compound; symmetry; case; measured; functional; remark; result
Mo_2 cluster on α-cristobalite SiO₂(101) functionalized with F at 4.9 per nm²; -; most stable 3D or vertical isomer; -; r²SCAN+rVV10; -; "minimum Mo–Mo distance within the cluster 2.00 Å; minimum distance to surface O atoms 3.09 Å; overall charge state of the cluster from Bader charge analysis 0.11 e; ms of the cluster (Hirshfeld, net) 0.1 Bohr magnetons; adhesion energy relative to the free cluster frozen in its supported geometry (positive = bound) 0.26 eV"
the aqueous equilibrium [VO2(H2O)4]⁺ + C6H8O7 ⇌ [VO(C6H7O7)(OH)(H2O)]⁺ + 3 H2O; -; ligand, in any protonation state: citrate; -; PBE0-D3(BJ)/SMD//B3LYP-D4 with no outer waters; not checked against measurements, and ωB97M-V/SMD's mean absolute error on binding constants is 8.1 log units; log Keq at 25 °C 5.0
reaction Pt(MeCp)* + H* → Pt* + MeCpH* on Si-terminated PtSi(011) (axes b < a < c); -; MeCpH: 1-methylcyclopentadiene; -; harmonic transition-state theory on optB88-vdW//rev-vdW-DF2; "the same calculation in rev-vdW-DF2 missed its lab check on barriers; the saddle is only one stage's, and another may be higher; DFT didn't follow the whole path; the saddle is mainly another motion than the bond's breaking"; "base-10 logarithm of the per-site forward rate constant in s⁻¹ at 200 °C and unit coverages -6.7; base-10 logarithm of the per-site forward rate constant in s⁻¹ at 300 °C and unit coverages -3.6; base-10 logarithm of the per-site forward rate constant in s⁻¹ at 400 °C and unit coverages -1.4; log10 of the backward rate constant in site⁻¹ s⁻¹ at 300 °C and unit coverages -0.6"
the reaction SiCl2F2* → SiClF2* + Cl* on Si-terminated CoSi2(111); -; -; -; harmonic transition-state theory on rev-vdW-DF2; this method missed its lab check on barriers; "decadic logarithm of the forward rate coefficient in s⁻¹ at 200 °C 1.2; decadic logarithm of the forward rate coefficient in s⁻¹ at 300 °C 3.1; decadic logarithm of the forward rate coefficient in s⁻¹ at 400 °C 4.5; log10 of the backward rate constant in site⁻¹ s⁻¹ at 300 °C and unit coverages -3.2; base-10 logarithm of the reactive sticking coefficient at 300 °C -10.5"
corundum (aluminum oxide); -; C dopant on an Al site next to an Al vacancy (C_Al–V_Al), defect charge -1, electron spin 1/2, point symmetry ~C1; -; DD-PBE0 on HSE06 geometries; -; "net unpaired spin on all aluminum atoms combined -0.01 electrons; net unpaired spin on all carbon atoms combined 0.00 electrons; net unpaired spin on all oxygen atoms combined 1.01 electrons"
the gas-phase reaction MgCp(tBu) → MgCp + tBu; -; -; -; CCSD(T)//PBE0-D3(BJ); not checked against measurements; enthalpy of bond dissociation at 298 K 212.1 kJ/mol
Pb; Fm-3m; -; a = 4.94 Å (fcc, 293 K); DFT (r2SCAN); -; lattice constant a 4.994 Å
freestanding Hf₀.₅Zr₀.₅O₂ membrane with (010) faces and 6 cation layers, derived from the monoclinic P21/c polymorph; -; Hf/Zr alternating plane by plane, coverage of 1 added O (as peroxide) per 27 Å² on each face; -; r²SCAN+rVV10; "not checked against measurements; rough"; ΔE(S→T) 4.5 eV
stepped Ir(211) slab with one Cu-for-Ir substitution in its topmost atomic plane; -; -; -; r²SCAN+rVV10 on rescaled rev-vdW-DF2 geometries; the same calculation in rev-vdW-DF2 missed its lab check on pure metals; "substitution energy E_sub (Cu on the Ir site, elemental solid reference states) -0.47 eV; segregation energy E_seg with respect to the same type of site at a depth of 4.6 Å (negative if this site is favoured) -0.99 eV"
AlH(Me-amd) adsorbed on Al/Co-terminated CoAl(110); -; Me-amd: N,N'-dimethylacetamidinate; -; rev-vdW-DF2; -; "d(Al_ads–Co_surf), shortest 2.36 Å; d_min(Al_ads-Al_surf) 2.82 Å; d(H_ads–Co_surf), shortest 1.54 Å; longest Al-N bond length in the adsorbate 1.94 Å; longest C-N bond length in the adsorbate 1.45 Å; Al–C bond length in the adsorbate 2.35 Å"
gas-phase reaction YBr → Y + Br; -; -; -; r²SCAN-D4//PBE0-D3(BJ); not checked against measurements; enthalpy of bond dissociation at 298 K 442.3 kJ/mol
acid hydrolysis of the Si–O bond in Si(OH)₃-OZr(OH)₃ (zirconium silicate cluster model) with H₃O⁺ in aqueous solution; -; microsolvated by 3 extra waters, 1 mol/L etchant, associative route; -; r²SCAN-D4/SMD//B3LYP-D4; "this method missed its lab check; includes the metal's uptake of water; the metal may hold too few waters; forms with a further bridge, which can be much lower, were left out"; "Gibbs free energy of the reactant complex relative to the separated reactants at 25 °C -52.5 kJ/mol; ΔG of TS1 for Si-O bond formation at 25 °C with respect to the separate reactants 21.0 kJ/mol; free energy of intermediate 1 (adduct) at 25 °C with respect to the separated reactants 10.9 kJ/mol; Gibbs free energy of the second intermediate (adduct) relative to the separated reactants at 25 °C -0.1 kJ/mol; relative Gibbs energy of TS3 (Si-O scission, 25 °C, separated reactants = 0) 16.0 kJ/mol; ΔG of the product complex vs. separated reactants (25 °C) -33.4 kJ/mol"
wurtzite zinc(II) oxide; P6₃mc; Be in an interstitial position (Beᵢ), in the lowest-energy configuration along its migration path; -; DFT (r2SCAN); not checked against measurements; "lowest principal value of the elastic dipole tensor for q = +2, EF = E_VBM (positive = expansive) 11.6 eV; median eigenvalue of Pij for q = +2 and EF = Ev (positive = lattice expansion) 11.6 eV; largest elastic dipole eigenvalue at charge +2, Fermi energy at the valence-band maximum (positive if the lattice expands) 14.0 eV"
monoclinic (P21/c) HfO₂ with Ta on 6.25% of cation sites and N on 3.12% of anion sites; -; relaxed lattice parameters and positions (zero stress), one Hf₃₀Ta₂O₆₂N₂ SQS, no configurational averaging; -; DFT (PBEsol); -; "mean static dielectric constant at fixed strain 18.9; minimum principal value of the static relative permittivity tensor at fixed strain 15.3; intermediate principal static κ at fixed strain 20.0; highest principal component of the static clamped-strain permittivity 21.5"
gas-phase reaction Rh(thd)(CO)2 → Rh(thd)(CO) + CO; -; thd: 2,2,6,6-tetramethyl-3,5-heptanedionato; -; PBE0-D3(BJ); not checked against measurements; "enthalpy of bond dissociation at 298 K 226.5 kJ/mol; entropy of reaction, ΔS_rxn (T = 298 K, P = 1 bar) 163 J/(mol K)"
free-standing (112) slab of tetragonal (P42/nmc) HfO₂ with 8 cation layers; -; Miller indices referred to a 3.6 × 3.6 × 5.2 Å cell, 4 H₂O adsorbed per 36 Å² surface cell on each side; -; r²SCAN+rVV10; "not checked against measurements; it may have no barrier to the lower form; some molecules are loosely bound and turn easily; sensitive to the arrangement of H; only metastable; the k-mesh can miss a band edge"; "VBM depth below the mean vacuum level of the two faces 6.39 eV; χ (mean of both faces) 0.94 eV; theoretical Eg (counting any surface states) 5.45 eV"
CF₂ adsorbed on the clean AlN(10-10) surface; -; undissociated, 1.08 molecules/nm²; -; r²SCAN+rVV10; at best metastable, as a reacted form is lower in r2SCAN+rVV10; "adsorbate net charge from Bader analysis -0.49 e; vacuum level shift upon adsorption 0.54 eV"
amorphous Ga-Zn-O with Ga:Zn = 1:2; -; "Ga atom (neighbours O at 1.83, 1.86, 1.87 and 1.91 Å; nearest metal Zn at 2.84 Å; 3.62 Å from the defect) at an O vacancy (charge +1; the missing O was bonded to 1 Ga and 2 Zn; nearest metals Zn at 1.6 Å, Ga at 1.8 Å, Zn at 2.4 Å, Ga at 3.2 Å and Zn at 3.4 Å)"; -; HSE06 on r²SCAN geometries; "a learned potential made the glass; this form is never the stable one in HSE06"; "local s spin magnetization inside the PAW sphere -0.001 electrons; p-electron spin moment of the atom within its PAW sphere -0.001 electrons; nd↑ − nd↓ in the atom's PAW sphere 0.000 electrons"
hydrogen at the coincidence-lattice interface of molybdenum (110) with the titanium-terminated (111) face of TiN; -; solute coverage 1 atom per 0.98 nm², 14:13 coincidence cell, 0.8° rotation, TiN strained 0.2% and -2.7%; -; DFT (r2SCAN); "not checked against measurements; an idealized interface, with no sites tried inside the TiN"; solute binding energy at the most stable site relative to an interstitial site in bulk Mo, negative if bound -1.05 eV
monocation [Cu(C₇H₆N₂)(OH)(H₂O)₄]⁺ in water solution; -; "octahedral, doublet, ligand bound by 1 ring N, protonated at ring N; ligand, in any protonation state: benzimidazole"; -; ωB97M-V/SMD//B3LYP-D4 with no outer waters; -; "Wiberg index of the bond between copper and the ligand's endocyclic nitrogen 0.23; Cu–OH Wiberg bond index 0.34; smallest Wiberg bond order among the Cu–OH2 bonds 0.08; max. WBI(Cu–OH2) 0.10"
Cl-covered IrAl(110) surface with Al/Ir termination (atomic Cl adlayer); -; supercell area of 1.02 nm²; -; optB88-vdW//rev-vdW-DF2; not checked against measurements; "integral formation energy per adsorbate at 8.8 nm⁻², referred to gaseous Cl₂ -1.79 eV; integral formation energy per adsorbate at 11.7 nm⁻², referred to gaseous Cl₂ -1.39 eV"
gaseous InMe2(NSi2H6); -; name: (disilylamido)dimethylindium; -; binary-encounter-Bethe (BEB) theory on Hartree-Fock orbitals with an ωB97M-V threshold; not checked against measurements; "total electron-impact ionization cross section at 70 eV 19.9 Å²; total electron-impact ionization cross section at 100 eV 19.1 Å²; total electron-impact ionization cross section at 200 eV 15.0 Å²; total electron-impact ionization cross section at 500 eV 8.80 Å²; total electron-impact ionization cross section at 1000 eV 5.34 Å²"
MoF5 adsorbed on Mo(110) precovered with 23.2 B per nm²; -; 1.12 nm² cell; -; RPBE//rev-vdW-DF2; "the same calculation in rev-vdW-DF2 missed its lab check on clean surfaces; a ligand has nearly left the adsorbed molecule"; surface binding energy of the adsorbate, Eb (negative if bound) -0.93 eV
dissociation of adsorbed C₂H₆ into adsorbed C₂H₅ and H on the N/Ti-terminated TiN(100) surface; -; -; -; harmonic transition-state theory on rev-vdW-DF2; this method missed its lab check on barriers; "decadic logarithm of the forward rate coefficient in s⁻¹ at 200 °C -2.7; decadic logarithm of the forward rate coefficient in s⁻¹ at 300 °C -0.3; decadic logarithm of the forward rate coefficient in s⁻¹ at 400 °C 1.4; log10 of the backward rate constant in site⁻¹ s⁻¹ at 300 °C and unit coverages 8.8; base-10 logarithm of the reactive sticking coefficient at 300 °C -12.6"